amorphous form of InGaZnO4, O atom (bonded to 1 In, 2 Ga and 1 Zn; 3.94 Å from the defect) at interstitial H (charge -1; as H on metal; nearest metals Ga at 1.9 Å, In at 1.9 Å, Ga at 3.2 Å, Ga at 3.2 Å and Ga at 3.4 Å) by LAK on r²SCAN geometries (remark: such values missed their lab check; a learned potential made the glass; usually not the lowest form at this charge; includes a lasting rearrangement of the glass) -> ¹⁷O quadrupole coupling C_Q (eQV_zz/h) 2.91 MHz